Simulation summary

compound  symmetry  case  functional  surface energy γ [J/m²]
(012) monoclinic Nb₂NiAs surface  P2₁/m  non-spin-polarized  DFT-r2SCAN  1.81
(0001) rhombohedral Bi₂SiS₄ surface  R3̄m  -  r2SCAN+rVV10  0.14